First-principles data

RPBE predicts that a (103)-oriented surface of NdNi2Si2 (space group I4/mmm, tetragonal) has a RPBE E_ads(N2, molecular) of -0.29 eV. r2SCAN meta-GGA predicts that RhB (space group Pnma, orthorhombic) has a computed band-gap energy of 0.00 eV. r2SCAN meta-GGA predicts that Hf3Pd2Te (space group I4/mmm, tetragonal) (remark: the magnetic order is undecided) has a largest atom-resolved magnetic moment of 0.31 μB, a magnetization of 0.00 T, an abs((N_↑ − N_↓)/(N_↑ + N_↓)) at EF of 0.00 % and a magnetic energy difference ΔE = E_other − EFM (lowest-energy other order) of -11 meV per magnetic atom. r2SCAN meta-GGA predicts that Rb5Ti4O6F9 (space group C2/c) has an electron self-trapping energy of 0.85 eV, a self-trapped electron level depth of 1.98 eV and a self-trapping energy EST of an electron polaron on a metal or metalloid atom of 0.85 eV. r2SCAN+rVV10 predicts that Nb2W2O11 (space group C2/m, monoclinic) has a bulk modulus B0 of 91 GPa. r2SCAN meta-GGA gives BaLaHf2N4 (space group P4mm) a net magnetization of 0.00 Bohr magnetons per atom. phonons alone in r2SCAN, at 300 K gives CrB-type VB a r2SCAN electron mean free path at 300 K of 14.6 nm. r2SCAN meta-GGA gives LiHf2N3 (space group C2/m) a shear modulus of 142 GPa and a Young's modulus of elasticity of 342 GPa. r2SCAN meta-GGA gives CaCoPt4AuSn (space group P4/mmm) a net magnetization of 0.00 Bohr magnetons per atom. r2SCAN meta-GGA predicts that Zn3Ge5Re4O6N10 (space group Cm) has a high-frequency dielectric constant ε∞ (r2SCAN) of 7.10. Experiment gives CuAl2 (I4/mcm) a formation enthalpy of -40.2 kJ/mol (θ). r2SCAN meta-GGA predicts that theta-CuAl2 (space group I4/mcm, tetragonal) has a formation enthalpy of -0.16 eV/atom. HSE06 hybrid DFT predicts that Ru2TiGe (space group Fm-3m) has a computed band-gap energy of 0.67 eV. Experiment gives Ga0.75Al0.25As (alloy, F-43m) a band gap of 1.81 eV (film, 300 K, direct, reflectivity). an optimally tuned hybrid with spin-orbit coupling gives luzonite Ga3AlAs4 (space group P-43m, cubic) a computed band-gap energy of 1.63 eV. r2SCAN+rVV10 predicts that Rb4Hf5O12 (space group R-3) has a net magnetization of 0.00 Bohr magnetons per atom. RPBE gives a (100)-oriented surface of CaTh3CN3 (space group Pm-3m, cubic) an Ead of H using RPBE of -0.12 eV. r2SCAN meta-GGA gives BaNi5Ga3 (space group P4/mbm, tetragonal) a formation enthalpy of -0.31 eV/atom. G₀W₀@r2SCAN gives NaNd3Al2O8 (space group Amm2, orthorhombic) (remark: 4f levels left out) a smallest direct quasiparticle gap from G0W0 on top of r2SCAN of 5.40 eV and an Eg,dir − Eg (G0W0 on r2SCAN) of 0.00 eV. HSE06+D3 predicts that In3O2(OH)4F (space group P2_1/m, monoclinic) has a computed band-gap energy of 4.10 eV. As measured, N2O4 (ionic nitrosonium nitrate, orthorhombic, Pna21) has a bulk modulus of 42.3 GPa (298 K, Vinet fit, extrapolated to zero pressure, X-ray diffraction compression). r2SCAN+rVV10 predicts that N2O4 (space group P2_1/c, monoclinic) has a bulk modulus B0 of 13 GPa. r2SCAN meta-GGA gives TiNiPt3Zn3 (space group Pm, monoclinic) a volume of 14.0 Å³/atom. r2SCAN meta-GGA predicts that LiMgCuAl (space group Cm, monoclinic) has a bulk modulus B0 of 63 GPa. r2SCAN+rVV10 predicts that Fe2AlN3 (space group P3m1, trigonal) has a formation enthalpy of -0.64 eV/atom. r2SCAN meta-GGA gives HfAl4C4 (space group P-3m1) a formation enthalpy of -0.40 eV/atom. HSE06 hybrid DFT predicts that Sr2ScAlO5 (space group Ima2, orthorhombic) has a computed minimum vertical gap between the valence and conduction bands of 4.91 eV. r2SCAN meta-GGA predicts that Sc5Ru3 (space group P6_3/mcm, hexagonal) has a bulk modulus B0 of 105 GPa. r2SCAN meta-GGA gives Ru3Zn2Si2 (space group I4/mmm) a net magnetization of 0.00 Bohr magnetons per atom. DFT (PBEsol) gives MgTi3V2Si2O16 (space group C2/m, monoclinic) a volume of 11.5 Å³/atom. the Bethe-Salpeter equation (on r2SCAN's bands, from G0W0's gap) gives alpha-Ga2O3 (space group R-3c, rhombohedral) (gap: G0W0) a computed energy of the lowest optically active exciton (with Eg from G0W0) of 5.25 eV. r2SCAN+rVV10 predicts that KGe30MoTe8Se24 (space group Cm, monoclinic) has a formation enthalpy of -0.16 eV/atom. r2SCAN+rVV10 predicts that Sr2LaN2 (space group R-3m, rhombohedral) has a net magnetization of 0.00 Bohr magnetons per atom. G0W0 with spin-orbit coupling predicts that In2MoO6 (space group P42/mnm) has a computed band-gap energy of 2.40 eV. r2SCAN meta-GGA gives a (40-1)-oriented surface of Zr3Pt2CuIn2Sb (space group Cm, monoclinic) (remark: may be polar) a specific surface energy of 1.60 J m⁻².